We ran rev-vdW-DF2//r²SCAN+rVV10 on the reaction GeH3(g) + H* → GeH4(g) (abstraction by a radical) at a surface Si atom on H-covered Si(001)-2×1 (2.36 nm² cell) (remark: not checked against measurements) and found that its binding energy of the reactant to the surface (negative if bound) is -0.25 eV, its energy of reaction ΔEr (reactants and products both separated) is -0.27 eV, its E(adsorbed products before desorption) − E(separated reactants) is -0.46 eV and its energy change on desorption of the product molecule (adsorbed → gas) is 0.19 eV.